r2SCAN with spin–orbit coupling run on La2GeNbN5 in Cmc21, #36 finished: hole-band spin splitting = 8 meV, magnitude of the conduction-band spin splitting = 0.00 meV
r2SCAN with spin–orbit coupling run on sodium rhodium titanium sulfide (Na3Rh3TiS8) in R-3m, #166 finished: hole-band spin splitting = 0.00 meV, k-linear spin-splitting coefficient of the valence band = 0.00 eV Å, magnitude of the conduction-band spin splitting = 0.00 meV, spin-splitting coefficient αCB = 0.00 eV Å
r2SCAN with spin–orbit coupling run on Ge2SiAs3 in C2/m, #12 finished: hole-band spin splitting = 0.00 meV, k-linear spin-splitting coefficient of the valence band = 0.00 eV Å, magnitude of the conduction-band spin splitting = 0.00 meV, spin-splitting coefficient αCB = 0.00 eV Å
r2SCAN with spin–orbit coupling run on AsO2 in C2/c, #15 finished: hole-band spin splitting = 0.00 meV, k-linear spin-splitting coefficient of the valence band = 0.00 eV Å, magnitude of the conduction-band spin splitting = 0.00 meV, spin-splitting coefficient αCB = 0.00 eV Å
r2SCAN with spin–orbit coupling run on C4H3AgN2O in P21/c, #14 finished: hole-band spin splitting = 0.00 meV, k-linear spin-splitting coefficient of the valence band = 0.00 eV Å, magnitude of the conduction-band spin splitting = 0.00 meV, spin-splitting coefficient αCB = 0.00 eV Å
r2SCAN with spin–orbit coupling run on copper indium tin selenide (CuInSnSe4) in Imma, #74 finished: hole-band spin splitting = 0.00 meV, k-linear spin-splitting coefficient of the valence band = 0.00 eV Å, magnitude of the conduction-band spin splitting = 0.00 meV, spin-splitting coefficient αCB = 0.00 eV Å
r2SCAN with spin–orbit coupling run on rubidium thallium cerium chloride (RbTlCeCl6) in P-31c, #163 finished: hole-band spin splitting = 0.00 meV, k-linear spin-splitting coefficient of the valence band = 0.00 eV Å, magnitude of the conduction-band spin splitting = 0.00 meV, spin-splitting coefficient αCB = 0.00 eV Å
r2SCAN with spin–orbit coupling run on NaHF2 in I4/mcm, #140 finished: hole-band spin splitting = 0.00 meV, k-linear spin-splitting coefficient of the valence band = 0.00 eV Å, magnitude of the conduction-band spin splitting = 0.00 meV, spin-splitting coefficient αCB = 0.00 eV Å
r2SCAN with spin–orbit coupling run on CH3NH3F in R3m, #160 finished: hole-band spin splitting = 17 meV, k-linear spin-splitting coefficient of the valence band = 0.08 eV Å, magnitude of the conduction-band spin splitting = 0.00 meV
r2SCAN with spin–orbit coupling run on Li2TlLaO4 in I-42m finished: hole-band spin splitting = 11 meV, k-linear spin-splitting coefficient of the valence band = 0.16 eV Å, magnitude of the conduction-band spin splitting = 0.00 meV
r2SCAN with spin–orbit coupling run on CsRbAuH3 in P63/mmc finished: hole-band spin splitting = 0.00 meV, k-linear spin-splitting coefficient of the valence band = 0.00 eV Å, magnitude of the conduction-band spin splitting = 0.00 meV, spin-splitting coefficient αCB = 0.00 eV Å
r2SCAN with spin–orbit coupling run on cesium potassium lithium telluride (Cs2KLiTe2) in Ibam, #72 finished: hole-band spin splitting = 0.00 meV, k-linear spin-splitting coefficient of the valence band = 0.00 eV Å, magnitude of the conduction-band spin splitting = 0.00 meV, spin-splitting coefficient αCB = 0.00 eV Å
r2SCAN with spin–orbit coupling run on strontium hafnium chloride (Sr2HfCl8) in C2/m, #12 finished: hole-band spin splitting = 0.00 meV, k-linear spin-splitting coefficient of the valence band = 0.00 eV Å, magnitude of the conduction-band spin splitting = 0.00 meV, spin-splitting coefficient αCB = 0.00 eV Å
r2SCAN with spin–orbit coupling run on AgTa(PO4)2 in C2/m, #12 finished: hole-band spin splitting = 0.00 meV, k-linear spin-splitting coefficient of the valence band = 0.00 eV Å, magnitude of the conduction-band spin splitting = 0.00 meV, spin-splitting coefficient αCB = 0.00 eV Å
r2SCAN with spin–orbit coupling run on RbSb(SO4)F2 in Pna21, #33 finished: hole-band spin splitting = 0.00 meV, magnitude of the conduction-band spin splitting = 120 meV
r2SCAN with spin–orbit coupling run on barium zinc tin oxide (BaZn3Sn4O12) in Im-3, #204 finished: hole-band spin splitting = 0.00 meV, k-linear spin-splitting coefficient of the valence band = 0.00 eV Å, magnitude of the conduction-band spin splitting = 0.00 meV, spin-splitting coefficient αCB = 0.00 eV Å
r2SCAN with spin–orbit coupling run on FeBeSi in I4mm finished: hole-band spin splitting = 23 meV, magnitude of the conduction-band spin splitting = 4 meV
r2SCAN with spin–orbit coupling run on sodium silver thorium selenide (Na2Ag2ThSe4) in C2/m, #12 finished: hole-band spin splitting = 0.00 meV, k-linear spin-splitting coefficient of the valence band = 0.00 eV Å, magnitude of the conduction-band spin splitting = 0.00 meV, spin-splitting coefficient αCB = 0.00 eV Å
r2SCAN with spin–orbit coupling run on SrCuAsSe3 in P21/m, #11 finished: hole-band spin splitting = 0.00 meV, k-linear spin-splitting coefficient of the valence band = 0.00 eV Å, magnitude of the conduction-band spin splitting = 0.00 meV, spin-splitting coefficient αCB = 0.00 eV Å
r2SCAN with spin–orbit coupling run on lithium aluminum fluoride (Li2AlF5) in Cmcm, #63 finished: hole-band spin splitting = 0.00 meV, k-linear spin-splitting coefficient of the valence band = 0.00 eV Å, magnitude of the conduction-band spin splitting = 0.00 meV, spin-splitting coefficient αCB = 0.00 eV Å
r2SCAN with spin–orbit coupling run on CaHgSiO4·H2O in Cc, #9 finished: hole-band spin splitting = 4 meV, magnitude of the conduction-band spin splitting = 0.00 meV
r2SCAN with spin–orbit coupling run on TlAgTeCl6 in P312, #149 finished: hole-band spin splitting = 4 meV, magnitude of the conduction-band spin splitting = 77 meV, spin-splitting coefficient αCB = 0.45 eV Å
r2SCAN with spin–orbit coupling run on C12H9BrN2O2S in P-1, #2 finished: hole-band spin splitting = 0.00 meV, k-linear spin-splitting coefficient of the valence band = 0.00 eV Å, magnitude of the conduction-band spin splitting = 0.00 meV, spin-splitting coefficient αCB = 0.00 eV Å
r2SCAN with spin–orbit coupling run on C12H12Br4N2O4 in C2/c, #15 finished: hole-band spin splitting = 0.00 meV, k-linear spin-splitting coefficient of the valence band = 0.00 eV Å, magnitude of the conduction-band spin splitting = 0.00 meV, spin-splitting coefficient αCB = 0.00 eV Å